An F atom (bonded to 3 Rh of the surface; one of 2 alike) of reacted XeF2 (split into Xe (on Rh) and 2 × F (on Rh)) on clean Rh(111) surface (adsorbate coverage of 1.01 per nm²) was studied in r2SCAN+rVV10 (remark: other products may be lower), where its minimum adsorbate–substrate bond length d(F–Rh) equals 2.22 Å, its longest F–Rh bond length to the surface equals 2.24 Å and its vertical distance above the highest heavy atom of the adsorbate-free surface equals 1.6 Å.